Calculated properties

InSbSeTe2 (space group C2/m), constrained to the BiSbSeTe2 lattice | r2SCAN+D3(BJ) | lowest optical phonon at the zone centre (negative if imaginary): 36.26 cm⁻¹
Al4AsP2Sb (space group I-42m) | PET-OMAD-S (machine-learned potential) | lowest optical phonon at the zone centre (negative if imaginary): 97.65 cm⁻¹ | mean lattice thermal conductivity at 300 K: 30.65 W/(m K) | lattice thermal conductivity across the c axis at 300 K: 33.38 W/(m K) | lattice thermal conductivity along the c axis at 300 K: 25.19 W/(m K) | mean lattice thermal conductivity at 300 K with a single isotope of each element: 31.30 W/(m K)